Computed values

Formula	Case	Functional	Remark	Result
H-covered Si(001)-2×1	reaction Si2H6(g) + H* → SiH3* + SiH4(g) (exchange with a surface group; the molecule's Si atom gives one of its own H atoms to the leaving group, and takes the surface's) at a surface Si atom, 2.36 nm² cell	transition-state theory on ωB97M-V//r2SCAN+rVV10 with a CCSD(T) cluster correction	not checked against measurements	log10 k_ads→TS (k in s⁻¹) at 800 °C 3.3; log10 k_ads→TS (k in s⁻¹) at 1000 °C 4.8
α-cristobalite SiO2(101) with 4.9 single silanols per nm²	reaction O-SiH(NMe2)2* + H2O → O-SiH(NMe2)(OH)* + HNMe2 (co-reactant's ligand exchange; following O-H* + SiH(NMe2)3 → O-SiH(NMe2)2* + HNMe2; the grafted Si is bonded to one O of the surface), 1.63 nm² cell	transition-state theory on ωB97M-V//r2SCAN+rVV10	r2SCAN+rVV10 missed its lab check on barriers; a higher saddle may lie on the way	log10 k_ads→TS (k in s⁻¹) at 300 °C 4.4; log10 k_ads→TS (k in s⁻¹) at 400 °C 5.5
Cl-covered Si(001)-2×1	reaction SiH2(g) + Cl* → SiH2Cl* (insertion in a surface bond) at a surface Ge atom next to Ge, 2.36 nm² cell	transition-state theory on ωB97M-V//r2SCAN+rVV10 with a CCSD(T) cluster correction	not checked against measurements; a lower path may exist	log10 k_ads→TS (k in s⁻¹) at 400 °C 12.1; log10 k_ads→TS (k in s⁻¹) at 600 °C 12.2; log10 k_ads→TS (k in s⁻¹) at 800 °C 12.2; log10 k_ads→TS (k in s⁻¹) at 1000 °C 12.3